Calculated properties

Formula & System & Method & Remark & Result \\
\hline
a free-standing (211) film of 2 cation layers cut from antipolar orthorhombic (Pbca) ZrO2 & indexed on a 10.1 × 5.3 × 5.1 Å cell, bare & r2SCAN+rVV10 & not checked against measurements; it may have no barrier to the lower form; only metastable & average net cation charge from Bader analysis in cation layer 1 from the surface, mean of both surfaces 2.65 e \\
isolated HfO2(011) slab of 5 cation layers cleaved from the bulk polar orthorhombic Pmn21 phase & indexed on a 3.4 × 5.1 × 3.8 Å cell, with 2 H2O taken up on each face per 43 Å² cell, faces named by its polarization as cut & r2SCAN+rVV10 & not checked against measurements; the film left that phase as it relaxed, and what it became depends on the search & average cation Bader charge in cation layer 1 (counted from the positive polar surface) 2.66 e; average cation Bader charge in cation layer 2 (counted from the positive polar surface) 2.66 e; average cation Bader charge in cation layer 3 (counted from the positive polar surface) 2.66 e; average cation Bader charge in cation layer 4 (counted from the positive polar surface) 2.66 e; average cation Bader charge in cation layer 5 (counted from the positive polar surface) 2.65 e \\